Computed values

According to RPBE on rescaled PBEsol geometries, the step along [1-11] on the (110) surface of RuAl (Pm-3m) (unreconstructed, one layer high) (remark: not checked against measurements; not resolved from the numerical error) has a step-step repulsion coefficient A (in an energy per length of A/w² for terraces of width w) of -77 meV Å.

At the r2SCAN+rVV10 on rescaled PBEsol geometries level, the step along [1-12] on the (110) surface of Cu (Fm-3m, #225) (unreconstructed, one layer high) (remark: not checked against measurements; not resolved from the numerical error) shows a step-step repulsion coefficient A (in an energy per length of A/w² for terraces of width w) of -22 meV Å.